Calculated properties

* molybdenum [Im3̄m], interstitial oxygen atom paired with a substitutional sulfur atom on the molybdenum site, supercell of 108 sites, pair distance 4.09 Å, 1 shared host neighbour, O with 5 neighbouring Mo: r²SCAN (remark: not checked against measurements; the interaction reaches far, so further shells and periodic images may matter) binding energy Eb (positive values indicate an attractive interaction) 0.601 eV